DFT results

crystal  symmetry  system  method  remark  result
rhombohedral cobalt nickel copper silicide Co$_3$Ni$_4$CuSi$_{16}$  R$\bar{3}$m, #166  -  r²SCAN  -  compression modulus 173 GPa
tetragonal tantalum beryllium boride TaBeB  I4$_1$md, #109  -  r²SCAN  -  cell volume per atom 9.9 A^3/atom
Hf2BeGeTe  P-6m2  -  r2SCAN+rVV10  -  formation energy from the elements -0.68 eV/atom
cubic YHF$_2$  Fm$\bar{3}$m, #225  -  r²SCAN  -  density 5.12 g/cm³; signed distance to the hull of all other phases (positive above) 313 meV/atom; cohesive energy (E$_{coh}$) 4.97 eV/atom
Ni5Mn3O12  R-3  -  r2SCAN+U  -  formation energy from the elements -1.48 eV/atom
orthorhombic copper platinum oxide CuPtO$_2$  Pmna, #53  temperature: 300, grain: 50  Boltzmann equation in PET-OMat, on a structure that the potential relaxed and DFT didn't  -  off-diagonal share of the lattice thermal conductivity at 300 K in an MLIP-based BTE calculation 0.59 %; Γ$_{4ph}$/Γ$_{total}$ of heat-carrying modes (300 K, BTE, ML potential) 14.6 %; phonon mean free path at 50% cumulative lattice thermal conductivity at 300 K (BTE, machine-learning potential) 103.8 nm; lattice contribution to the a-axis thermal conductivity at 300 K (MLFF + BTE) 32.95 W/(m·K); lattice thermal conductivity along the b axis at 300 K from the Boltzmann transport equation with a machine-learning potential 18.32 W/(m·K); c-axis phonon thermal conductivity κ$_{ph}$ at T = 300 K (Boltzmann transport equation, MLFF) 26.15 W/(m·K)
hexagonal gallium niobium nitride GaNb$_4$N$_3$  P6$_3$/mmc, #194  -  r²SCAN  -  density 8.09 g/cm³; signed distance to the hull of all other phases (positive above) 170 meV/atom; cohesive energy (E$_{coh}$) 6.31 eV/atom; density of states at the Fermi energy 0.37 per eV per atom
SrAgP  P63/mmc  -  r2SCAN+rVV10  -  formation energy from the elements -0.89 eV/atom
tetragonal intermetallic Sm$_5$Ir$_3$(321)  P4/ncc, #130  -  r²SCAN  -  workfunction 3.03 eV
Al4SnGeSb4  R3m  -  r2SCAN+rVV10  -  density 4.48 g/cm³; signed distance to the hull of all other phases (positive above) 32 meV/atom; cohesive energy (E$_{coh}$) 3.53 eV/atom
Fe2OF3  Amm2  -  r2SCAN+U  -  cell volume per atom 11.6 A^3/atom
MoAl2  P6222  -  r2SCAN, for the best-conducting or the mean polarisation  above a zero of ε1 at 0.62 eV that is too damped to count  lowest plasmon energy (best-conducting or mean polarization) 18.77 eV
rhombohedral HoCr$_6$Ge$_4$C  R$\bar{3}$m, #166  double counting: fixed, bands: r2scan, kelvin: 600  r2SCAN+DMFT at 600 K with a fixed double counting, paramagnetic, with an assumed rate for phonons  -  DMFT-calculated specific electrical resistance at 600 K 128 micro-ohm cm
triclinic RbRuOF$_5$  P1, #1  -  the Bethe-Salpeter equation for an X-ray absorption spectrum (on r2SCAN's bands)  -  O K-edge XANES first-peak cross section (BSE) 6.74 Mb
hexagonal iridium boride IrB(11$\bar{2}$1)  P$\bar{6}$m2, #187  -  r²SCAN  -  workfunction 5.00 eV
rhombohedral intermetallic Y$_8$Ir$_{13}$Cu$_3$  R$\bar{3}$m, #166  -  r²SCAN  -  magnetization M 0.00 μB per atom
orthorhombic scandium iridium carbide Sc$_3$IrC$_4$  Immm, #71  -  r²SCAN  -  calculated VBM–CBM gap 0.00 eV
trigonal Rb$_3$Y$_2$ScSe$_2$S$_4$  P$\bar{3}$m1, #164  -  r²SCAN  -  shear modulus 28 GPa; Young's modulus of elasticity 70 GPa
monoclinic BiBO$_3$  Cc, #9  -  r²SCAN  -  density 6.92 g/cm³; cohesive energy (E$_{coh}$) 5.38 eV/atom
orthorhombic strontium scandium oxide SrSc$_4$O$_6$  Cmcm, #63  -  r²SCAN  -  cell volume per atom 12.1 A^3/atom
orthorhombic tantalum vanadium oxide TaVO$_4$  Cmmm, #65  -  r2SCAN+U  -  maximum magnetic moment on an individual atom 1.54 μB; J$_s$ 0.00 T; ferromagnetic stabilization energy relative to the lowest competing magnetic order -5.8 meV per magnetic atom
CdGa2SnP4  I-42m  -  HSE06  -  calculated smallest valence-to-conduction band separation at the same k-point 1.70 eV
hexagonal Ba$_3$MgTe$_2$S$_3$  P6$_3$/m, #176  -  HSEsol  -  calculated smallest valence-to-conduction band separation at the same k-point 1.34 eV; density 4.92 g/cm³; signed distance to the hull of all other phases (positive above) 22 meV/atom
triclinic iron aluminum vanadium oxide FeAlV$_2$O$_8$  P$\bar{1}$, #2  -  r2SCAN+U  -  shear modulus 70 GPa; Young's modulus of elasticity 183 GPa